Calculations on a lone cobalt atom on ruthenium (0001) carrying 25% of a monolayer of nitrogen with GGA-PBEsol (remark: the added element's arrangement is assumed) yield a distance to the closest N atom at the energetically most favorable site of 1.78 Å, a vertical distance above the outermost atom of the clean surface, at the minimum-energy site of 0.78 Å, a Bader charge at the preferred adsorption site of 0.40 e and a size of the adatom's Hirshfeld spin moment at its lowest-energy binding site of 1.49 Bohr magnetons.